First-principles data

When LiIn(CO$_3$)$_2$ in R$\bar{3}$ is calculated with HSE06, the electronic dielectric constant is 2.85, the lowest zone-center optical phonon frequency is 161 cm⁻¹ and the frequency of the highest optical mode at the Γ point (LO–TO splitting included) is 1625 cm⁻¹.